First-principles data

dissociative electron attachment to gas-phase TiCl3(OSiH3) forming SiH3O⁻ and TiCl3 by r2SCAN-D4//ωB97X-D3(BJ) (remark: not checked against measurements) → thermochemical threshold Eth(0 K) 1.75 eV
gas-phase dissociative electron attachment e⁻ + InCl(NMe2)2 → In(NMe2)2⁻ + Cl by B2GP-PLYP-D3(BJ)//ωB97X-D3(BJ) (remark: not checked against measurements) → thermochemical threshold Eth(0 K) 1.98 eV